Computed values

Calculations on the band of the C-H stretch of CH bonded to two C and Ru (4 modes per cell) at the reacting site before the step O-H* + O-Ru(EtCp)* → (O)2Ru* + EtCpH (earlier: Ru(EtCp)(dmpd) binds at O-H and loses dmpd as Hdmpd; dmpd = 2,4-dimethylpentadienyl) on amorphous SiO2 surface with 4.1 OH groups per nm² (1.5 nm² cell) with r2SCAN+rVV10 (remark: such values missed their lab check in r2SCAN+rVV10; one small patch, and a learned potential made the glass) yield a harmonic wave number of the lowest-energy mode in the band of 3195 1/cm and a harmonic vibrational frequency of the band's highest mode of 3221 1/cm.